| Formula | Space group | Method | Relative change in magnetic moment per unit volumetric strain, (dM/M)/(dV/V) | Bulk modulus [GPa] |
|---|---|---|---|---|
| hexagonal cobalt tantalum sulfide Co2Ta9S6 | P-62m | DFT-r2SCAN | 1.32 | 137 |